Computed values

| formula | symmetry | functional | remark | computed electronic band gap [eV] |
|---|---|---|---|---|
| TbAuAs₂ | Cmce | HSE | 4f levels left out | 0.00 |
| K₂P₃ | Fmmm | an optimally tuned hybrid | - | 1.98 |